Simulation summary

r²SCAN run on HfZrTiSe6 (space group P312) (remark: doubtful: it includes the strain energy of another functional's geometry) finished: ΔH_mix relative to HfTi2Se6 (P-31m) and HfZr2Se6 (P-31m) = 7.547 meV atom⁻¹